## (100)-(2×1) Si₀.₅Ge₀.₅ with one H on each dimer atom, etch step (*Ge)2GeF2 + HF(g) → (*Ge)GeF3 + *GeH (HF breaking the Ge-Ge back bond; once the site has reacted with 1 HF), periodic surface cell, 1.22 nm² in area
transition-state theory on HSE06-D3(BJ)//r²SCAN+rVV10 results
remark: r2SCAN+rVV10 missed its lab check on barriers; one random arrangement of the alloy
log10 of the pseudo-first-order rate constant in s⁻¹ per free site, from the gas at 1 Torr and 25 °C: -23.0
log10 of the pseudo-first-order rate constant in s⁻¹ per free site, from the gas at 1 Torr and 250 °C: -11.8
log10 of the pseudo-first-order rate constant in s⁻¹ per free site, from the gas at 1 Torr and 600 °C: -5.7
log10 of the rate constant (s⁻¹) from the adsorbed state at 25 °C: -19.2
log10 of the rate constant (s⁻¹) from the adsorbed state at 250 °C: -5.6
log10 of the rate constant (s⁻¹) from the adsorbed state at 600 °C: 1.7

## orthorhombic TiSi₂ [Fddd], (111)-oriented surface, outer planes as cut: Si/Si/Ti/Ti at depths of 0.0/0.9/1.3/2.2 Å, axes: 4.8 × 8.3 × 8.5 Å
r²SCAN+rVV10//rev-vdW-DF2 results
remark: not checked against measurements
electron work function: 4.58 eV
observed: TiSi2 (Fddd): work function 3.95 eV